Task: estimate the r2SCAN+rVV10 result for the reaction Ru(tmm)(CO)3 → Ru(tmm)(CO)2* + CO* (Ru(tmm)(CO)3 = tricarbonyl(trimethylenemethane)ruthenium) at a full inhibitor layer of 1,3-dimethylimidazol-2-ylidene (bound by IMe → C5H7N2* + ½ H2; 3.4 per nm²), less one molecule per cell, on bare copper(111) (1.48 nm² cell) (remark: the inhibitors move aside, over an unknown barrier).
Answer: transition-state Ru–C distance (reacting atoms) 2.48 Å, transition-state Ru–Cu distance (reacting atoms) 2.78 Å and transition-state C–Cu distance (reacting atoms) 1.87 Å

Q: What does r2SCAN+rVV10 give for the reaction Ru(dmbd)(CO)3 → Ru(dmbd)(CO)2* + CO* (Ru(dmbd)(CO)3 = tricarbonyl(2,3-dimethylbutadiene)ruthenium) at a full inhibitor layer of pyridine (bound by pyridine → pyridine*; 2.5 per nm²) on bare ruthenium(0001) (1.57 nm² cell) (remark: other bonds change too; the inhibitors move aside, over an unknown barrier)?
A: The shorter reacting Ru-C distance at the transition state is 2.27 Å, the longer of the two reacting Ru-C distances at the TS is 2.30 Å and the distance between the two reacting ruthenium atoms at the transition state is 2.53 Å.

Task: estimate the r2SCAN+rVV10 result for the reaction Ru(tmm)(CO)3 → Ru(tmm)(CO)2* + CO* (Ru(tmm)(CO)3 = tricarbonyl(trimethylenemethane)ruthenium) at a full inhibitor layer of ethanol (bound by EtOH → C2H5O* + ½ H2; 6.7 per nm²) on bare TiN(100) (1.78 nm² cell).
Answer: transition-state Ru–C distance (reacting atoms) 3.09 Å and transition-state C–Ti distance (reacting atoms) 4.22 Å

Task: estimate the r2SCAN+rVV10 result for the reaction Ru(tmm)(CO)3 → Ru(tmm)(CO)2* + CO* (Ru(tmm)(CO)3 = tricarbonyl(trimethylenemethane)ruthenium) at a full inhibitor layer of trimethoxy(propyl)silane (bound by Si(nPr)(OMe)3 → SiC6H15O3* + ½ H2; 1.8 per nm²), less one molecule per cell, on bare Pt(111) (1.67 nm² cell).
Answer: transition-state Ru–C distance (reacting atoms) 2.71 Å, transition-state Ru–Pt distance (reacting atoms) 2.60 Å and transition-state C–Pt distance (reacting atoms) 1.86 Å